Ti₂SbSe₆ [C2/m, #12]
functional: r2SCAN+rVV10
overall nucleus-to-nucleus thickness of the 2D sheet: 3.12 Å
repeat distance per layer in the bulk: 6.22 Å
distance of closest approach between atoms of different layers: 3.51 Å

Ag-Au-Zn compound AgAu₃Zn₂ [Cmmm, #65], (010) face, Au-terminated, with Zn beneath
functional: r²SCAN
work function Φ: 4.89 eV

rock-salt BaTe [Fm3̄m, #225], (110) face, BaTe-terminated, with BaTe beneath, from the bulk band edges
functional: HSE
valence band maximum below the vacuum level: 4.82 eV
lab value: BaTe (cubic, Fm-3m): ionisation energy = 4.8 eV (298 K, photoelectric threshold)

Ge₀.₂₅Cd₀.₇₅Se [P6₃mc, #186], random alloy
functional: r2SCAN+rVV10
remark: The cell didn't keep the structure that is given, since its atoms moved up to 1.9 Å from their sites and it was strained by 5%, so its values are those of a distorted form
formation energy from the elements: -0.53 eV/atom